Computed values

compound	space group	case	functional	remark	result
C6Cl4S4	P21/c	+2.4% uniaxial strain along [001]	r2SCAN+D3(BJ)	-	lattice constant a 8.881 Å; lattice constant b 3.823 Å; lattice constant c 16.77 Å; density 2.014 g/cm³; mean distance to the nearest neighbour 1.561 Å; shortest distance from S to its first shell of neighbours 1.745 Å
Pd6AuCu	P4/mmm	uniaxial strain ε = -1.2% along [001]	DFT (PBEsol)	-	energy relative to the unstrained cell 0.696 meV/atom; uniaxial stress, positive in tension -1.183 GPa
Hg3STe2	P3m1	-	PET-OMAD-S (machine-learned potential)	without LO-TO splitting	highest zone-center phonon frequency 249 cm⁻¹
SiS2	Pa-3	-	TASK	-	computed band gap 0.0 eV